First-principles data

| Crystal | System | Method | Remark | Result |
|---|---|---|---|---|
| amorphous InGaZnO4 of low density (5.24 g/cm³) | Zn atom (bonded to 4 O at 1.92 to 2.14 Å), defect-free, quenched sample 2 | r2SCAN with semicore states | such values missed their lab check; a learned potential made the glass; the sign means little, as η is near 1 | ⁶⁷Zn quadrupolar coupling constant C_Q -25.1 MHz |
| O3 adsorbed on bare α-quartz SiO2(0001), closed by siloxane bridges | coverage 0.70 per nm², intact | ωB97M-V//r2SCAN+rVV10 | not checked against measurements | adsorption energy E_ads (negative = exothermic) -0.22 eV |